Simulation summary

According to HISS, Si-site P in sinoite (disilicon dinitride oxide) (net spin moment: 0 μB for charge -1, 1 μB for charge -2) (remark: it has rearranged away from the named sites; one charge is never the lowest (negative U); this method missed its lab check) has an ε(−1/−2) − E_v of 6.93 eV and an E_c − ε(−1/−2) of 0.50 eV.
At the DD-r2SCAN level, a N–Y defect pair (N_O–Y_Zr) in monoclinic zirconium(IV) oxide (global-minimum configuration found for each charge state) (remark: its two charges lie on unlike sites or axes; not checked against measurements) shows an ε(+4/+3) − E_v of 1.06 eV, a pressure coefficient of the (+4/+3) transition level relative to the valence band maximum of -27 meV/GPa and a d(E_C − E_T)/dp, +4/+3 level of 29 meV/GPa.
According to DFT-r2SCAN, a La–vacancy defect pair (La_Hf–Vac_O) in HfZrO4 (hafnium zirconate) [Pc, no. 7] (ordered alloy, lowest-energy configuration for each charge state) (remark: not checked against measurements) has an ε(+1/0) − E_v of 3.12 eV, a pressure coefficient of the (+1/0) transition level relative to the valence band maximum of 2 meV/GPa and a d(E_C − E_T)/dp, +1/0 level of 11 meV/GPa.
According to DFT-HSE06, a Se vacancy defect in zinc blende ZnSe (net spin moment: 1 μB for charge +1, 0 μB for charge 0) (remark: one charge is never the lowest (negative U)) has an ε(+1/0) − E_v of 0.93 eV and an E_c − ε(+1/0) of 1.49 eV.
At the DFT-HSE06 level, Bi on S's site in galena (PbS) [Fm-3m] (remark: spin-orbit coupling matters here, and is left out; a charge may not be stable; this method missed its lab check) shows an ε(+3/−1) − E_v of 0.02 eV and an E_c − ε(+3/−1) of 0.78 eV.
At the DFT-HSE06 level, Al-site Cr in Ga7AlAs8 [F-43m, no. 216] (ordered phase of the alloy) (remark: spin-orbit coupling matters here, and is left out; less sure for a partly filled d or f shell; this method missed its lab check) shows an ε(+1/0) − E_v of 0.14 eV, an E_c − ε(+1/0) of 1.34 eV, an ε(0/−1) − E_v of 0.66 eV and an E_c − ε(0/−1) of 0.83 eV.
According to HISS, a vacancy of La in rhombohedral LaAlO3 [R-3c] (net spin 2 μB at charge -1 and 1 μB at charge -2) (remark: this method missed its lab check) has an ε(−1/−2) − E_v of 1.11 eV and an E_c − ε(−1/−2) of 5.05 eV.
According to r2SCAN+rVV10 with HSE06 band edges, a Ni interstitial in rhombohedral dibismuth triselenide [R-3m, no. 166] (remark: a lower state may be missing; spin-orbit coupling matters here, and is left out; less sure for a partly filled d or f shell; a charge may not be stable; this method missed its lab check) has an ε(+2/+1) − E_v of 0.58 eV, an E_c − ε(+2/+1) of 0.23 eV, an ε(+1/0) − E_v of 0.69 eV and an E_c − ε(+1/0) of 0.12 eV.
At the DFT-HSE06 level, a F–W defect pair (F_O–W_In) in InGaZnO4 (indium gallium zinc oxide) [P2/m, no. 10] (ordered cations, In site: 6 O, ⟨d⟩ = 2.19 Å, O site: 1 Ga + 3 In, ⟨d⟩ = 2.15 Å, M = 1 μB (q = +3) and 2 μB (q = +2)) (remark: the pair isn't bound at some charges) shows an ε(+3/+2) − E_v of 2.45 eV and an E_c − ε(+3/+2) of 0.57 eV.
According to HSEsol, an Ag–vacancy defect pair (Ag_Zn–Vac_O) in wurtzite zinc monoxide [P63mc, no. 186] (global-minimum configuration found for each charge state) (remark: not checked against measurements) has an ε(+2/+1) − E_v of 0.23 eV, a pressure coefficient of the (+2/+1) transition level relative to the valence band maximum of -32 meV/GPa and a d(E_C − E_T)/dp, +2/+1 level of 47 meV/GPa.
At the DFT-HSE06 level, a Zr–Li defect pair (Zr_Si–Li_i) in low quartz (silicon(IV) oxide) (net spin moment: 1 μB for charge 0, 0 μB for charge -1) shows an ε(0/−1) − E_v of 6.33 eV and an E_c − ε(0/−1) of 1.49 eV.
At the r2SCAN+rVV10 with HSE06 band edges level, Sb-site Pb in orthorhombic diantimony triselenide [Pnma, no. 62] (substitutional on Wyckoff letter c (multiplicity 4), selenium coordination number 6, mean neighbour distance 2.95 Å) (remark: spin-orbit coupling matters here, and is left out; this method missed its lab check) shows an ε(+1/−1) − E_v of 0.25 eV and an E_c − ε(+1/−1) of 1.17 eV.